fluorine-containing Σ = 13 (431)[-111] symmetrical tilt boundary in body-centred cubic Mo, interstitial impurity, 3.95 impurity atoms per nm² by PBEsol + Landauer transport (remark: the same calculation in r2SCAN missed its lab check on pure metals' clean boundaries; may not be converged) → solute-induced increase in specific grain boundary resistance 0.277 fΩ m², RA product 1.05 fΩ m², mean reflection coefficient for electrons 56.2 %, area-normalized Landauer conductance 0.5362 ×10¹⁵ S/m²